Ti2TaAl3 in Cmmm was studied in PET-OMAD-S (machine-learned potential), where its energy of formation equals -0.36 eV/atom. An isolated sheet of thallium oxychloride in #59 (2 layers) was studied in HSE06+D3, where its calculated band gap equals 2.12 eV. Within PBEsol+DMFT, PdPtCaGe2 in #119 is found to have a largest lasting moment of a d shell in the paramagnet of 0.019 μB, a largest instantaneous moment of a d shell of 0.700 μB and a mass enhancement of the quasiparticles of 1.006. A (010) slab of TiAs2-type hafnium diantimonide (3.7 Å film) was studied in r2SCAN+SOC (remark: doubtful: it includes the strain energy of another functional's geometry), where its surface energy equals 0.79 J/m2. Within HISS, a neutral missing vanadium atom in tavorite VPO4F (28-atom cell) is found to have a calculated gap between filled and empty levels of 0.281 eV, a net spin moment of the cell of 1 μB and a largest spin moment on one atom of 0.352 μB. An isolated sheet of NbGeTe4 in #36 (2 layers) was studied in rVV10, where its density of states within about 0.2 eV of the Fermi level equals 0.517 states/eV per atom. Within DFT-LDA, VNb3O8 in #6 (remark: doubtful: it includes the strain energy of another functional's geometry) is found to have an energy of mixing from VO2 and NbO2 in the Pnma structure of 2.557 meV/atom. Within HSE06 hybrid DFT, a (10-10)-oriented film of SnIn2Rh2 (about 8 Å thick (on the ordered crystal's own axes), with Ga for the outermost In) is found to have a calculated band gap of 0.00 eV. Within revTPSS, ZrAuAgK2Te4 in #21 is found to have a volume of 33.0 Å³/atom. Ti substituting for Mo in V3W3Mo in P-1 (1 in 4) was studied in HSE06 hybrid DFT, where its density of states within about 0.4 eV of the Fermi level equals 0.692 states/eV per atom. The (100) surface of Cd4AsSe2I in I-42m (12.4 Å film) was studied in DFT-LDA, where its electron affinity equals 4.36 eV. A neutral missing zirconium atom in Ti3Zr3GeSi2 in #157 (27-atom cell) was studied in r2SCAN meta-GGA, where its mean outward shift of the defect site's first shell of neighbours equals -0.015 Å and its largest shift of a host atom equals 0.115 Å.